DFT results

## PbZrO$_{3}$ (Amm2, no. 38), +1.6% biaxial strain in the (010) plane
DFT-LDA results
effective mass of electrons: 0.34 mₑ

## Y$_{2}$CdP$_{2}$Br$_{2}$ (R3m, no. 160), -1.5% biaxial strain in the (0001) plane
HSE06 hybrid DFT results
theoretical energy gap: 1.13 eV

## HfTa2CN2 (P3m1)
optB88-vdW results
electronic density of states near the Fermi level (within about 0.2 eV): 0.366 states/eV per atom

## Pb$_{2}$SnS$_{2}$Te (Imm2, no. 44)
PET-OMat-S (machine-learned potential) results
mean atomic volume: 29.3 A^3/atom

## HgZn2SeTe2 (P3m1)
SevenNet-l3i5 (machine-learned potential) results
enthalpy of formation: -0.39 eV atom⁻¹

## Sr$_{2}$Cu$_{3}$O$_{4}$Br$_{2}$ (I4/mmm, no. 139), +0.5% uniaxial strain along [001]
DFT (PBEsol) results
magnetization M: 0.07 μB/atom

## InBNSb (R3m)
SevenNet-0 (machine-learned potential) results
remark: doubtful: it relaxed to a cell whose proportions differ from the given one's by over 8%
elastic stiffness c44: 13.49 GPa
ν (Hill average): 0.364
aggregate compressional wave velocity V$_{P}$: 3.700 km/s
transverse elastic wave velocity in the polycrystal: 1.712 km/s
Θ$_{D}$ (elastic): 219.5 K

## In3Ga2P4As (R3m)
DFT (PBE) results
lattice parameter a: 4.121 Å
c-axis lattice parameter: 50.57 Å
D$_{calc}$: 4.572 g/cm3
mean nearest-neighbor separation: 2.497 Å

## CoTiAl$_{2}$ (R3m, no. 160)
DFT (PBE) results
electronic density of states near the Fermi level (within about 0.2 eV): 0.957 states/eV per atom
⟨v$_{F}$⟩: 2.213 10⁵ m/s

## NiFePBr, free-standing 2D crystal, -1.6% uniaxial strain in its plane, at right angles to a shortest lattice vector
PET-OMat-S (machine-learned potential) results
lowest q = 0 optical phonon frequency ν$_{opt}$ (minus sign if imaginary): 88.27 1/cm

## SrAl$_{2}$HfO$_{6}$ (P4/mmm, no. 123)
DFT (PBE) results
bulk elastic modulus: 194 GPa

## galena (PbS), at 2 GPa
GW (G0W0@PBE) results
theoretical energy gap: 0.61 eV
experimental value: PbS (Fm-3m) at ambient pressure: band gap = 0.41 eV (direct)

## MnPtS$_{2}$ (P$\bar{3}$m1, no. 164)
SCAN results
remark: not the ground state
electronic density of states near the Fermi level (within about 0.4 eV): 0.572 states/eV per atom
maximum site-projected spin moment: 3.950 μ_B

## TiSnSi2O8 (Imm2)
rigid-ion Morse (force field) results
ΔE vs. Immm order: 18.54 meV/atom

## Ba$_{2}$TaTiO$_{6}$ (P4/mmm, no. 123)
MACE-MPA-0 (machine-learned potential) results
enthalpy of formation: -3.15 eV atom⁻¹

## Ag2HfWS6 (R3)
MACE-MPA-0 (machine-learned potential) results
remark: without LO-TO splitting
highest phonon wavenumber at q = 0 (without LO–TO splitting): 409 1/cm